First-principles data

titanium mononitride (TiN) (space group Fm-3m), suspended (100)-oriented film, 1.06 nm in thickness,, 5 atomic layers, with 5.6 N atoms/nm² adsorbed in an ordered layer on the top face; PBEsol on rescaled r2SCAN geometries (remark: this method missed its lab check on elements' work functions); work function Φ averaged over both faces 3.78 eV
Ni (space group Fm-3m), free-standing 0.73 nm thick (110) film, 6 atomic layers; RPBE on rescaled PBEsol geometries (remark: this method missed its lab check on elements' work functions); electron work function 4.20 eV
initially bare W(100), after adsorbing 7.5 F per nm², 0.80 nm² cell; rev-vdW-DF2//r2SCAN+rVV10 (remark: r2SCAN+rVV10 missed its lab check on level shifts; r2SCAN+rVV10's magnetism here may be an artefact); φ 6.15 eV; shift in work function (ΔΦ) caused by the surface modification 1.58 eV
an adlayer of CHC on Al-terminated Ni2Al3(10-11), 1.21 nm² cell; rev-vdW-DF2; Φ at 0.8 adsorbates per nm² 3.92 eV; Δq_Bader per adsorbate (mean, negative for electron gain) at 0.8 nm⁻² -2.50 e; Φ at 1.7 adsorbates per nm² 3.96 eV; Δq_Bader per adsorbate (mean, negative for electron gain) at 1.7 nm⁻² -2.46 e; Φ at 3.3 adsorbates per nm² 4.12 eV; Δq_Bader per adsorbate (mean, negative for electron gain) at 3.3 nm⁻² -2.43 e
purple gold (AuAl2) (space group Fm-3m), suspended (110)-oriented film, 1.49 nm in thickness,, 7 atomic layers; RPBE on rescaled r2SCAN geometries (remark: this method missed its lab check on elements' work functions); electron work function 4.45 eV
MoO3* on Mo(321), 1.11 nm² cell; rev-vdW-DF2 (remark: at best metastable in rev-vdW-DF2); Φ at 5.4 adsorbates per nm² 6.03 eV; Δq_Bader per adsorbate (mean, negative for electron gain) at 5.4 nm⁻² -1.24 e
Rh(111) surface carrying 4.0 adsorbed nitrogen atoms per nm², with no termination before adsorption, 0.75 nm² cell; rev-vdW-DF2//r2SCAN+rVV10 (remark: its electronic state is in doubt; r2SCAN+rVV10 missed its lab check on level shifts; r2SCAN+rVV10's magnetism here may be an artefact); φ 5.78 eV; shift in work function (ΔΦ) caused by the surface modification 0.34 eV
Ir(100) surface carrying 13.6 adsorbed fluorine atoms per nm², with no termination before adsorption, 1.18 nm² cell; RPBE//r2SCAN+rVV10 (remark: r2SCAN+rVV10 missed its lab check on level shifts); φ 7.69 eV; shift in work function (ΔΦ) caused by the surface modification 2.29 eV
elemental silver (Ag) (space group Fm-3m), suspended (111)-oriented film, 0.71 nm in thickness,, 3 atomic layers, with 6.9 Cl atoms/nm² adsorbed in an ordered layer on the top face; PBEsol on rescaled r2SCAN geometries (remark: this method missed its lab check on elements' work functions); work function Φ averaged over both faces 5.25 eV
bare ZrN(100), 0.84 nm² cell; rev-vdW-DF2//r2SCAN+rVV10; φ 2.72 eV
molybdenum disilicide (MoSi2) (space group I4/mmm), suspended (101)-oriented film, 1.19 nm in thickness,, 12 atomic layers, both faces Si-terminated and cut 0.99 Å above the next Mo layer, with 7.4 O atoms/nm² adsorbed in an ordered layer on the top face; DFT-r2SCAN (remark: this method missed its lab check on elements' work functions); work function Φ averaged over both faces 5.81 eV
NH2(ads) on Ti5Si3(0001), mixed Si–Ti termination, 1.44 nm² cell; rev-vdW-DF2 (remark: the program warned about an electronic state); Φ at 0.7 adsorbates per nm² 4.27 eV; Δq_Bader per adsorbate (mean, negative for electron gain) at 0.7 nm⁻² -0.68 e; Φ at 2.8 adsorbates per nm² 3.50 eV; Δq_Bader per adsorbate (mean, negative for electron gain) at 2.8 nm⁻² -0.69 e; Φ at 4.2 adsorbates per nm² 3.71 eV; Δq_Bader per adsorbate (mean, negative for electron gain) at 4.2 nm⁻² -0.57 e
tantalum phosphide (TaP) (space group I41md), suspended (100)-oriented film, 1.83 nm in thickness,, 11 atomic layers; DFT-r2SCAN (remark: this method missed its lab check on elements' work functions; magnetic here, unlike the bulk, perhaps spuriously); electron work function 4.79 eV
rhenium (Re) (space group P63/mmc), unsupported nanowire of diameter 1.25 nm with its axis along [0001], made, 37 atoms per repeat; DFT-r2SCAN (remark: this method missed its lab check on elements' work functions); electron work function 4.57 eV
PdSi (space group Pnma), free-standing 0.57 nm diameter [010] nanowire, 6 atoms per repeat, as Pd3Si3; PBEsol on rescaled r2SCAN geometries (remark: this method missed its lab check on elements' work functions; counted from a Fermi level inside its gap); electron work function 4.73 eV
Cu3Al (space group Pmmn), free-standing 0.47 nm diameter [100] nanowire, with the a axis shorter than b, 6 atoms per repeat, as Al2Cu4; RPBE on rescaled r2SCAN geometries (remark: this method missed its lab check on elements' work functions); electron work function 3.86 eV
adlayer of MeCp on Al-terminated D023-ZrAl3(110), 1.47 nm² cell; rev-vdW-DF2 (remark: lies above a mixture of thinner and denser layers in rev-vdW-DF2); Φ at 3.4 adsorbates per nm² 3.71 eV; Δq_Bader per adsorbate (mean, negative for electron gain) at 3.4 nm⁻² -0.80 e
TiSi2(C54)(001), rearranged from the bare surface, at 11.5 adsorbed N per nm², 1.57 nm² cell; r2SCAN+rVV10 (remark: a rebuilt layer, which a real surface needn't reach); φ 4.53 eV; shift in work function (ΔΦ) caused by the surface modification 0.03 eV
platinum dialuminide (PtAl2) (space group Fm-3m), suspended (100)-oriented film, 0.79 nm in thickness,, 5 atomic layers, both faces Al-terminated; PBEsol on rescaled r2SCAN geometries (remark: this method missed its lab check on elements' work functions); electron work function 3.85 eV
MoP (space group P-6m2), free-standing 1.13 nm thick (11-20) film, 7 atomic layers, with 5.6 O atoms/nm² adsorbed in an ordered layer on the top face; RPBE on rescaled r2SCAN geometries (remark: this method missed its lab check on elements' work functions); work function Φ averaged over both faces 5.25 eV
Cl-covered CoSi2(111), Si-Co-Si trilayer terminated (12.8 Cl per nm², starting from the bare surface), 1.10 nm² cell; rev-vdW-DF2//r2SCAN+rVV10 (remark: a rebuilt layer, which a real surface needn't reach); φ 5.41 eV; shift in work function (ΔΦ) caused by the surface modification 0.11 eV
dinickel silicide (Ni2Si) (space group Pnma), unsupported nanowire of diameter 0.81 nm with its axis along [100], made, 24 atoms per repeat, as Ni16Si8; PBEsol on rescaled r2SCAN geometries (remark: this method missed its lab check on elements' work functions; partly reconstructed from the ideal cut); electron work function 4.86 eV
titanium (Ti) (space group P63/mmc), suspended (10-11)-oriented film, 1.11 nm in thickness,, 10 atomic layers, both faces Ti-terminated and cut 0.37 Å above the next layer; PBEsol on rescaled r2SCAN geometries (remark: this method missed its lab check on elements' work functions); electron work function 4.19 eV
TaC (space group Fm-3m), free-standing 1.12 nm thick (100) film, 5 atomic layers; DFT-r2SCAN (remark: this method missed its lab check on elements' work functions); electron work function 3.56 eV